Computed values

Formula  System  Functional  Remark  Core-level Al 2p3/2 binding energy (from the vacuum level of the adsorbate-free surface, calibrated to one measured line) [eV]
AlN(10-10) with coadsorbed NH2 and H, one on each first-layer Al and N atom, respectively  Al atom (bonded to 2 C and Cl, and to N of the surface) of intact adsorbed AlMe2Cl, at a coverage of 1.08/nm²  PBEsol ΔSCF on r2SCAN+rVV10 geometries  its lab check passed, but had no case like this; its calibration, in a metal, may not carry over  77.19